Computed values

Sb substituting for Nb in 1T-NbS2 (P-3m1) (1 in 9) was studied in r²SCAN+D3(BJ), where its electronic DOS in a window of about ±0.4 eV centered on the Fermi energy equals 0.439 states/eV per atom.

Hf2ZrNi4Si4 (hafnium zirconium nickel silicide) (Immm, orthorhombic) was studied in vdW-DF-cx, where its electronic DOS in a window of about ±0.4 eV centered on the Fermi energy equals 0.379 states/eV per atom.

Within r²SCAN, Ti5NbCN5 (P3m1) is found to have an electronic DOS in a window of about ±0.4 eV centered on the Fermi energy of 0.370 states/eV per atom.

Within PBEsol, Hf3Cu4SiGe (P-6, hexagonal) is found to have an electronic DOS in a window of about ±0.4 eV centered on the Fermi energy of 0.338 states/eV per atom and an energy relative to the composition-weighted average of Hf3Cu4Si2 and Hf3Cu4Ge2 in their P-62m forms of -1.034 meV atom⁻¹.

An Au_Cu[0] center in AuCuIn4 intermetallic (P4/mmm, tetragonal) (24-atom cell) was studied in r²SCAN+SOC, where its electronic DOS in a window of about ±0.4 eV centered on the Fermi energy equals 0.289 states/eV per atom.

Within HISS, a Li_Cu center in NbRh2Cu intermetallic (P4/mmm, tetragonal) (1 in 8) is found to have an electronic DOS in a window of about ±0.4 eV centered on the Fermi energy of 0.174 states/eV per atom.

A neutral Mo-on-Pd antisite in MoPd12 (Im-3) (26-atom cell) was studied in HISS, where its electronic DOS in a window of about ±0.4 eV centered on the Fermi energy equals 0.526 states/eV per atom.

Within vdW-DF, Cu3Au-type TaIr3 is found to have an electronic DOS in a window of about ±0.4 eV centered on the Fermi energy of 0.417 states/eV per atom.

Mg3In intermetallic (P6_3/mmc, hexagonal) was studied in SCAN+rVV10, where its electronic DOS in a window of about ±0.4 eV centered on the Fermi energy equals 0.399 states/eV per atom.

Within HSE06, O substituting for N (site 1 of 5) in Hf7ZrC3N5 (P3m1) (20% O) is found to have an electronic DOS in a window of about ±0.4 eV centered on the Fermi energy of 0.211 states/eV per atom.

Ti2NiAl3 (P63/mmc) was studied in r²SCAN+SOC, where its electronic DOS in a window of about ±0.4 eV centered on the Fermi energy equals 0.557 states/eV per atom, its largest on-site spin moment equals 0.864 Bohr magnetons and its maximum absolute local orbital moment equals 0.016 Bohr magnetons.

Within HSE06, ZnNi2Se4 (zinc nickel selenide) (I4_1/amd, tetragonal) is found to have an electronic DOS in a window of about ±0.4 eV centered on the Fermi energy of 0.526 states/eV per atom.

Within PBEsol, Pd5Au2Cu (I4/mmm) is found to have an electronic DOS in a window of about ±0.4 eV centered on the Fermi energy of 1.101 states/eV per atom.

Within PBEsol, SrMg2Rh intermetallic (Cmcm, orthorhombic) is found to have an electronic DOS in a window of about ±0.4 eV centered on the Fermi energy of 0.511 states/eV per atom.

Within HISS, MgLa2YO (P4/mmm) is found to have an electronic DOS in a window of about ±0.4 eV centered on the Fermi energy of 0.678 states/eV per atom.

Within PBEsol, a V_Si[0] center in CeMo2CSi2 (P4/mmm, tetragonal) (24-atom cell) is found to have an electronic DOS in a window of about ±0.4 eV centered on the Fermi energy of 1.164 states/eV per atom.